At the hybrid DFT (HSE06) level, monoclinic Ba₂CaOSi in C2/m (remark: doubtful: it includes the strain energy of another functional's geometry) shows an excess enthalpy over a mechanical mixture of Imma Ca₃SiO and Imma Ba₃SiO of 68.33 meV per atom.

According to DFT (r2SCAN), orthorhombic Ba₅CaO₂Si₂ in Imm2 (remark: doubtful: the cell and its end members may not have kept one structure) has an excess enthalpy over a mechanical mixture of Imma Ca₃SiO and Imma Ba₃SiO of 37.29 meV per atom.